Computed values

When Ni_Co in rhombohedral CuCo3S8 [R-3, #148] (1 in 6) is calculated with r2SCAN (remark: doubtful), the net spin moment of the cell is 5.001 μB.

When H_i[0] in α-manganic oxide [Ia-3, #206] (40-atom cell) is calculated with LDA, the net spin moment of the cell is 63 μB and the largest spin moment on one atom is 3.968 μB.

We ran PBEsol on V_Mg[0] in orthorhombic Mg2BaS3 [Immm, #71] (30-atom cell) (remark: doubtful) and found that its net spin moment of the cell is 0.271 μB and its largest spin moment on one atom is 0.030 μB.

We ran PBEsol on Sb_Se (site 3 of 3) in monoclinic ordered SrS0.25Se0.75 [P2/c, #13] (1 in 12) (remark: doubtful: the moment doesn't fit the electron count, so bands are partly filled on this k-mesh) and found that its net spin moment of the cell is 0.711 μB and its largest spin moment on one atom is 0.323 μB.

When Be_Ge in monoclinic Ag2GeS3 [Cm, #8] (1 in 6) is calculated with HSE06 (remark: doubtful), the net spin moment of the cell is 2 μB.

We ran r2SCAN on Mn_i[0] in trigonal MnFrO6At [P312, #149] (27-atom cell) (remark: not the ground state) and found that its net spin moment of the cell is 12.07 μB and its largest spin moment on one atom is 4.772 μB.

When V_Sc[0] in monoclinic ScBaAsO5 [C2/c, #15] (32-atom cell) is calculated with r²SCAN+D3(BJ)-ATM, the net spin moment of the cell is 3 μB and the largest spin moment on one atom is 0.817 μB.

When Br_Sn[0] in rhombohedral SnMnNa2Br6 [R3, #146] (40-atom cell) is calculated with MS1 (remark: doubtful), the net spin moment of the cell is 17 μB and the largest spin moment on one atom is 4.483 μB.

We ran BEEF-vdW on Ge_Ga in tetragonal GaIrMn2 [P4/mmm, #123] (1 in 8) (remark: not the ground state) and found that its net spin moment of the cell is 42.05 μB and its largest spin moment on one atom is 2.493 μB.

We ran r2SCAN on Ti_Ga (site 3 of 6) in monoclinic AlGa6P3As4 [Cm, #8] (1 in 18) and found that its net spin moment of the cell is 1 μB and its largest spin moment on one atom is 0.788 μB.

When Ta_Y in 2H-CuYO2 [P63/mmc, #194] (25% Ta) is calculated with WC (remark: doubtful), the net spin moment of the cell is 0.383 μB and the largest spin moment on one atom is 0.186 μB.

We ran HSE06 on V_Na[0] in tetragonal TaNaN2 [I-42d, #122] (32-atom cell) and found that its net spin moment of the cell is 1 μB.

We ran PBEsol on Cs_Ba (10-fold site) in hexagonal Al5Ba4 [P63/mmc, #194] (1 in 16) (remark: doubtful: the moment doesn't fit the electron count, so bands are partly filled on this k-mesh) and found that its net spin moment of the cell is 0.602 μB and its largest spin moment on one atom is 0.080 μB.

We ran LDA on V_N[0] (next to 4 In) in rhombohedral ordered In0.5Al0.5N [R3m, #160] (32-atom cell) (remark: doubtful) and found that its net spin moment of the cell is 0.051 μB and its largest spin moment on one atom is 0.005 μB.

We ran PBEsol on C_N (site 2 of 8) in trigonal ordered In0.625Ga0.25Al0.125N [P3m1, #156] (1 in 24) (remark: doubtful) and found that its net spin moment of the cell is 0.119 μB and its largest spin moment on one atom is 0.041 μB.

When V substituting for W in Mg3WO6 [P21/c] (1 in 4) is calculated with r2SCAN, the net spin moment of the cell is 1 μB and the largest spin moment on one atom is 0.248 μB.

We ran vdW-DF-cx on Zr_Cu in wurtzite-stannite CdCu2SiS4 (25% Zr) (remark: doubtful) and found that its net spin moment of the cell is 0.332 μB and its largest spin moment on one atom is 0.183 μB.

We ran r2SCAN on Mg_Si in hexagonal SiO2 (silicon(IV) oxide) [P6322, #182] (25% Mg) and found that its net spin moment of the cell is 2 μB and its largest spin moment on one atom is 0.472 μB.

We ran r²SCAN+D3(BJ) on Hf substituting for Ta in InTaO4 [C2/m] (1 in 6) and found that its net spin moment of the cell is 1 μB and its largest spin moment on one atom is 0.719 μB.

We ran PBEsol on Zn substituting for Cu in KCuTe [P63/mmc] (1 in 8) (remark: doubtful) and found that its net spin moment of the cell is 0.334 μB and its largest spin moment on one atom is 0.048 μB.

We ran r2SCAN on P substituting for S (site 1 of 3) in HfSnS3Se [Imm2] (1 in 12) (remark: doubtful) and found that its net spin moment of the cell is 0.333 μB and its largest spin moment on one atom is 0.143 μB.

We ran r2SCAN on O_F (3-fold site) in monoclinic CrNa2F4 [P21/c, #14] (1 in 16) and found that its net spin moment of the cell is 15 μB and its largest spin moment on one atom is 3.271 μB.

We ran r2SCAN on a neutral Cu vacancy in RbCuC2 [P42/mmc] (32-atom cell) and found that its net spin moment of the cell is 1 μB and its largest spin moment on one atom is 0.141 μB.

When V_P[0] (site 1 of 2) in orthorhombic Rb2P3 [Fmmm, #69] (30-atom cell) is calculated with PBEsol, the net spin moment of the cell is 1 μB and the largest spin moment on one atom is 0.129 μB.